Calculated properties

When cubic Ba2ScAsS6 [Fm-3m] is calculated with r2SCAN, the average volume per atom is 23.7 A^3/atom.